| formula | symmetry | functional | mean atoms-in-molecules (AIM) charge on Ti [e] | mean atoms-in-molecules (AIM) charge on Ta [e] | mean atoms-in-molecules (AIM) charge on Nb [e] |
|---|---|---|---|---|---|
| Ti-Ta-Nb compound TiTa2Nb6 | C2/m | DFT (r2SCAN) | 0.99 | -0.32 | -0.06 |